Computed values

Compound; Case; Method; Remark; Shortest O–Hf bond [Å]; Longest O-Hf bond distance [Å]; Bond length between surface O and adsorbate C [Å]
clean (-111)-oriented monoclinic HfO2 surface; "surface O atom (bonded to 2 Hf, and to C of the adsorbate; 0.1 Å above the adsorbate-free surface's top heavy atom) beside reacted hexafluorobutadiene (split into C4F5 (on Hf and O) and F (on Hf)), coverage = 0.76/nm2"; r2SCAN+rVV10; other products may be lower; 2.19; 2.25; 1.33